[DFT (LDA)] rhombohedral CoPd (#166): calculated band gap = 0.00 eV; vs experiment: Pd0.5Co0.5 (alloy): band gap 0 eV (metallic, no gap)
[revPBE+D3(BJ)] chalcopyrite zinc tin phosphide: calculated band gap = 1.05 eV; vs experiment: band gap 1.45 eV (chalcopyrite, 300 K, direct, undoped)
[DFT-r2SCAN] monoclinic Au4N3Br2Cl (#5), uniaxial strain ∥ [100]: +3% (remark: doubtful): mean distance to the nearest neighbour = 2.160 Å, shortest distance from N to its first shell of neighbours = 2.005 Å
[PW91] GeSiN2O (P1), P1 order with 52% unlike pairs: calculated band gap = 3.55 eV
[DFT-PBEsol] tetragonal TiTaRu2 (#123), under uniaxial strain of +2% in the [001] direction, other dimensions fixed: density of states within about 0.2 eV of the Fermi level = 0.809 states/eV per atom, mean Fermi velocity = 3.318 10⁵ m/s, energy relative to the unstrained cell = 5.089 meV/atom, uniaxial stress, positive in tension = 6.120 GPa
[PW91] VSnSe4, isolated sheet: density of states within about 0.2 eV of the Fermi level = 0.370 states/eV per atom
[DFT-PBEsol] orthorhombic SnGeSi2O8 (#71), at a pressure of 12 GPa: lattice constant a = 5.696 Å, lattice constant b = 6.055 Å, lattice constant c = 6.196 Å, density = 5.835 g/cm³, mean distance to the nearest neighbour = 1.800 Å, shortest distance from O to its first shell of neighbours = 1.750 Å
[rev-vdW-DF2] tetragonal ordered Sn0.5Ge0.5O (#129), +0.8% equibiaxial strain in (001): volume = 16.2 Å³/atom
[DFT-r2SCAN] post-perovskite gallium oxide (remark: doubtful: it includes the strain energy of another functional's geometry): formation energy = -1.81 eV/atom; vs experiment: Ga2O3 (C2/m): formation enthalpy -259.9 kcal/mol (298 K)
[MACE-MPA-0 (machine-learned potential)] tetragonal ordered Si0.5Ge0.25Sn0.25 (#115), -0.75% equibiaxial strain in (001): volume = 24.4 Å³/atom
[DFT-PBE] monoclinic Ga4TeSe2S (#8): calculated band gap = 0.60 eV
[HSEsol] hafnium ditelluride, isolated sheet: electron affinity = 4.76 eV
[MACE-MPA-0 (machine-learned potential)] tetragonal Li4SrSe2I2 (#123): elastic constant C44 = 7.49 GPa, Poisson's ratio (Hill average) = 0.309, longitudinal speed of sound in a polycrystal = 3.329 km/s, transverse speed of sound in a polycrystal = 1.750 km/s, elastic Debye temperature = 189.7 K
[MS2] trigonal PbZn5S6 (#156) (remark: doubtful: it includes the strain energy of another functional's geometry): formation energy = -0.69 eV/atom
[DFT-r2SCAN] Sc4InN5 (I4/mmm): lowest optical phonon at the zone centre (negative if imaginary) = 116.6 cm⁻¹
[DFT-PBEsol] tetragonal Fe3Co2Pt (#123): formation energy = -0.07 eV/atom